{"formula": "IrSi (iridium monosilicide)", "sg": "#62", "case": "MnP structure with b < a < c, under uniaxial tensile stress in the [010] direction", "xc": "r2SCAN meta-GGA", "strain energy at 15% tensile strain [meV atom⁻¹]": 60.7}
{"formula": "zinc-blende gallium(III) arsenide", "case": "Si–Sn complex (Si_{As}–Sn_{Ga}), charge 0, atom: Sn with 1 Si at 2.53 Å and 3 As at 2.61 Å, part of the defect", "xc": "r2SCAN ΔSCF", "remark": "such values missed their lab check, which had only other elements; one k-point can split like atoms by about 0.3 eV", "Sn 3d core-level binding energy shift relative to substitutional Sn on the Ga site in charge state +1 [eV]": -0.57, "initial-state term of ΔEB(Sn 3d) (reference: Sn on the Ga site, defect charge +1) [eV]": -0.57, "final-state screening term in ΔEB(Sn 3d) relative to Sn_Ga(q = +1) [eV]": 0.00}
{"formula": "w-aluminium nitride", "case": "O–vacancy complex (O_{N}–v_{Al}), Cs geometry, charge q = 0", "xc": "r2SCAN meta-GGA", "remark": "the ground state's spin is unsure", "mean O–Al distance (defect O to 3 Al neighbours) [Å]": 1.823, "total magnetic moment (spin contribution) [μB]": 2}
{"formula": "bare w-ZnO(10-10)", "case": "F atom (bonded to Mo; F-Mo 1.83 Å; one of 2 alike) of intact adsorbed MoF6, surface coverage 0.75 nm⁻²", "xc": "r2SCAN ΔSCF on r2SCAN+rVV10 geometries", "remark": "not checked against measurements; at best metastable, as a reacted form is lower; a bond of the surface opens; less sure, as electrons probably drifted into a level that the hole pulls down", "F 1s core-level shift (CLS) from the line of F bound to Mo in gas-phase MoF6 [eV]": -3.03, "core-hole screening part of the F 1s CLS relative to F bonded to Mo in an isolated MoF6 molecule [eV]": -1.80}
{"formula": "1H-MoTe2 monolayer, free-standing, with one top-side Te point vacancy and one V atom", "xc": "r2SCAN+rVV10", "remark": "this method missed its lab check", "E_bind at the most favourable binding site, free-atom reference, positive when bound [eV]": 4.49, "energy change on moving one V atom from the bulk to its most stable site [eV]": 0.43, "energy of the lowest-energy site referenced to the adatom on the pristine sheet [eV]": -2.64}
{"formula": "polar orthorhombic hafnium dioxide", "sg": "#29", "case": "La–Ta complex (La_{Hf}–Ta_{Hf}), charge +1, spin 1/2, about C1 symmetry, nucleus: La with 8 O at 2.29 to 2.91 Å, part of the defect, 2.31 Å from the atom with the most spin", "xc": "PBEsol on HSE06 geometries", "remark": "a lower, rearranged state exists; the electron may be partly the host's own", "∫(ρ↑ − ρ↓) dV over the atom's Voronoi cell [electrons]": 0.035}
{"formula": "the reaction CHCHN* → C2H2* + N* on Co/Si-terminated CoSi2(110)", "xc": "harmonic transition-state theory on r2SCAN+rVV10//rev-vdW-DF2", "remark": "the same calculation in rev-vdW-DF2 missed its lab check on barriers", "log10 k_fwd (s⁻¹) at 200 °C": -0.8, "log10 k_fwd (s⁻¹) at 300 °C": 1.6, "log10 k_fwd (s⁻¹) at 400 °C": 3.4, "log10 kb (s⁻¹ per site, unit coverages) at 300 °C": 3.5}
{"formula": "a-InGaZnO (In:Ga:Zn = 4:1:1)", "case": "metal atom (of those within 4 Å) whose 1s level changes most at an O vacancy (charge +2)", "xc": "HSE06 ΔSCF on r2SCAN geometries", "remark": "not checked against measurements; a learned potential made the glass; without the cell's charged background, about 0.2 eV higher per unit of positive charge; some sites include a lasting rearrangement of the glass", "ΔEB(Zn 2p) relative to the Zn average in the defect-free film (mean of 7 sites where the atom is Zn) [eV]": 0.26, "minimum Zn 2p core-level shift (CLS) across 7 Zn sites, referenced to the mean Zn binding energy in the defect-free film [eV]": -0.08, "Eb(Zn 2p, highest of 7 Zn sites) − Eb(Zn 2p, defect-free film mean) [eV]": 0.64}
{"formula": "HfSiO4 (hafnium orthosilicate)", "sg": "#141", "case": "Y–H complex (Y_{Hf}–H_{i}), q = -1, S = 1/2, approximately C1 symmetry", "xc": "DD-PBE0 on HSE06 geometries", "remark": "this charge is never the stable one", "total hydrogen spin population [electrons]": 0.60, "total hafnium spin population [electrons]": 0.02, "total oxygen spin population [electrons]": 0.38, "total silicon spin population [electrons]": 0.00, "total yttrium spin population [electrons]": 0.00}
{"formula": "a-InGaZnO (In:Ga:Zn = 5:1:3)", "case": "O atom (bonded to 3 In and 1 Zn; 2.53 Å from the defect) at an O vacancy (charge 0; the missing O was bonded to 3 In and 1 Zn; nearest metals Zn at 1.7 Å, In at 2.0 Å, In at 2.2 Å, In at 2.8 Å and Zn at 3.0 Å)", "xc": "HSE06 on r2SCAN geometries", "remark": "such values missed their lab check; a learned potential made the glass; it may ionize in a larger cell", "¹⁷O C_Q [MHz]": -2.95}
{"formula": "gas-phase fragmentation of PH2(NiPr2) into separated NiPr2⁺ (isomerized) and PH2⁻ ions by inelastic electron scattering", "xc": "CCSD(T)//ωB97X-D3(BJ)", "remark": "not checked against measurements", "thermochemical threshold Eth(0 K) [eV]": 6.18}
{"formula": "bare rutile TiO2(110)", "case": "ordered monolayer of the sulfonic acid C18H38O3S (R-SO3H → RSO3* + H*, R = octadecyl, H* on a surface anion)", "xc": "BEEF-vdW on rev-vdW-DF2 geometries", "remark": "not checked against measurements; sensitive to the slab's thickness; a small difference, which magnifies errors; at one density or more, not every molecule is bonded to the surface; at one density or more, protons moved, so the layer isn't quite the equation's product", "incremental reaction energy per added molecule (3.49 → 5.23 nm⁻², negative if exothermic) [eV]": -1.2}
{"formula": "gaseous ZrO", "case": "name: zirconium monoxide", "xc": "binary-encounter-Bethe (BEB) theory on G0W0 levels//ωB97X-D3(BJ)", "remark": "not checked against measurements; a ground state's spin is unsure; spin-contaminated", "Maxwellian electron-impact ionization rate coefficient at Te = 2 eV [m³/s]": 1.4e-15, "Maxwellian electron-impact ionization rate coefficient at Te = 3 eV [m³/s]": 6.3e-15, "Maxwellian electron-impact ionization rate coefficient at Te = 5 eV [m³/s]": 2.4e-14, "Maxwellian electron-impact ionization rate coefficient at Te = 10 eV [m³/s]": 8.1e-14}
{"formula": "OH-covered a-SiO2 with 4.1 OH nm⁻²", "case": "reaction O-H* + O-Ni(C5H5)* → (O)2Ni* + CpH (later ligand exchange; following O-H* + NiCp2 → O-Ni(C5H5)* + CpH; the grafted Ni is bonded to one O and one OH of the surface), in-plane supercell area 1.45 nm²", "xc": "r2SCAN+rVV10", "remark": "this method missed its lab check on barriers; a higher saddle may lie on the way; a lower path may exist; one patch of a glass that a learned potential made", "activation energy [eV]": 1.20, "ΔE‡_rev (adsorbed products) [eV]": 0.55, "overall kinetic barrier for reaction and desorption (largest cumulative climb between any state and a later one) [eV]": 1.99}
{"formula": "h-boron nitride", "case": "C–vacancy complex (C_{N}–v_{N}), at the measured lattice, charge +1, spin 1/2, about Cs symmetry, nucleus: N with 3 B at 1.44 to 1.45 Å, 2.58 Å from the atom with the most spin", "xc": "DD-PBE0 on HSE06 geometries", "¹⁴N Fermi contact hyperfine constant [MHz]": 0.70, "dipolar hyperfine coupling T of ¹⁴N (A∥ = A_iso + 2T) [MHz]": 1.29, "¹⁴N nuclear quadrupole coupling constant [MHz]": -0.20, "∫(ρ↑ − ρ↓) dV over the atom's Voronoi cell [electrons]": 0.024}
{"formula": "CaF2 (calcium difluoride)", "sg": "#225", "case": "fluorine divacancy (v_{F}–v_{F}), ground-state configuration in each charge state", "xc": "HSE06 hybrid DFT", "remark": "not checked against measurements", "charge-state -1 relaxation volume, Fermi level pinned to the valence band edge [Å3]": 9.6, "relaxation volume (charge state -1, electron reservoir at the CBM) [Å3]": -2.6}
{"formula": "Zn diffusion along the coincidence interface of Ru(0001) with O-terminated α-quartz SiO2(0001)", "case": "near-coincidence 13:4 cell, rotated through 13.9°, SiO2 layer under -0.9% and -0.9% in-plane strain", "xc": "DFT (PBEsol)", "remark": "the same calculation in r2SCAN missed its lab check; an idealized interface; metastable, as the host can rebuild around the defect", "Em(Zn_i) along [2-1-10], interstitial or interstitialcy [eV]": 1.10, "Em(Zn_i) along [01-10], interstitial or interstitialcy [eV]": 1.10}
{"formula": "freestanding (101)-oriented tetragonal ZrO2 (P42/nmc) thin film with a thickness of 6 cation layers", "case": "indexed on a 3.6 × 3.6 × 5.2 Å cell, with 2 H2O taken up on each face, doped with 1 Ge for Zr per 45 Å² cell, dopants in the outermost cation layer", "xc": "PBEsol on r2SCAN+rVV10 geometries", "remark": "the same calculation in r2SCAN+rVV10 missed its lab check", "Ge segregation energy from the middle of the slab, negative values favourable [eV per Ge]": -0.516}
{"formula": "isolated slab with 6 metal-atom layers built from bulk ferroelectric Pca21 ZrO2 in the (001) orientation", "case": "bulk P ∥ c, 1×2 cell, 2 × [OH⁻(ads) on the +P face, H⁺(ads) on the −P face] + 2 Sm_Zr + 1 V_O per 53 Å² cell, central layers doped", "xc": "PBEsol on r2SCAN+rVV10 geometries", "remark": "not checked against measurements; the doped film is only metastable; includes a rearrangement of a face; sensitive to the arrangement of H; its sign can depend on which middle layer the dopants took", "dopant-induced shift in the vacuum-level step ΔE_vac (P+ surface minus P− surface) [eV]": -1.33}
{"formula": "clean TiN(100)", "case": "surface Ti atom (bonded to 5 N, and to F and W of the adsorbate; 0.1 Å above the adsorbate-free surface's top heavy atom; one of 2 alike) beside the adsorbed product of the step WF5* → WF4* + F* (earlier: WF6 dissociates at its bond to F), surface coverage 0.86 nm⁻²", "xc": "PBEsol ΔSCF on r2SCAN+rVV10 geometries", "remark": "its lab check passed, but had no case like this; its calibration, in a metal, may not carry over; the product may have lower forms", "Ti 2p3/2 binding energy (referenced to the Fermi level, calibrated to one measured line) [eV]": 454.76}
{"formula": "amorphous In-Ga-Zn oxide (In:Ga:Zn = 5:1:6)", "case": "In atom (with a share of the trapped electrons; neighbours O at 2.11, 2.14, 2.20 and 2.38 Å; nearest metal Ga at 2.75 Å; 5.27 Å from the defect) at interstitial H (charge -1; as a hydroxyl; nearest metals Zn at 2.4 Å, Zn at 2.4 Å, Zn at 2.4 Å, Ga at 2.6 Å and In at 2.7 Å)", "xc": "r2SCAN meta-GGA", "remark": "a learned potential made the glass; it may ionize in a larger cell; metals trap two of the electrons, and in HSE06 such forms are almost never as stable as charge +1; includes a lasting rearrangement of the glass", "Δns in the atomic sphere relative to the same atom without the defect": 0.10}
{"formula": "gas-phase dissociative ionization e⁻ + NbF5(py) → NbF4(py) + F⁺ + 2 e⁻", "case": "py: pyridine", "xc": "B2GP-PLYP-D3(BJ)//ωB97X-D3(BJ)", "remark": "not checked against measurements", "thermochemical threshold Eth(0 K) [eV]": 22.82}
{"formula": "AlH3Cl* → AlH3* + Cl* on the Al-terminated Ni2Al3(10-11) surface", "xc": "RPBE//rev-vdW-DF2", "remark": "this method puts whole depositions too far uphill", "ΔE of reaction with adsorbates at infinite separation [eV]": -0.10}
{"formula": "PbZr0.5Ti0.5O3(001) thin-film capacitor (polar tetragonal P4mm phase) with VN(001) electrodes at zero bias (short circuit)", "case": "17 cation planes thick, ending in (Zr,Ti)O2, ordered alloy, rock-salt VN strained to fit the film, abrupt single-domain model", "xc": "RPBE on r2SCAN+rVV10 geometries", "remark": "the same calculation in r2SCAN+rVV10 missed its lab check; sensitive to spin; carriers spilled into the film in r2SCAN+rVV10, so barriers and fields reflect a pinned band edge, not the interface; includes any change in the interface's bonding", "Φn(P away from electrode) − Φn(P toward electrode) [eV]": 0.72}